surface reaction CH3CH(CH2)OH_ads → CH3C(CH2)OH_ads + H_ads on single-crystal Mo(110) by RPBE//rev-vdW-DF2 => intrinsic activation energy of the surface step, from the adsorbed reactant 0.34 eV
surface reaction CH3C(CH2)OH_ads → CH3C(CH)OH_ads + H_ads on single-crystal Ru(10-15) by rev-vdW-DF2 (remark: this method missed its lab check) => intrinsic activation energy of the surface step, from the adsorbed reactant 0.49 eV, transition-state energy referenced to the vapor-phase reactant -1.46 eV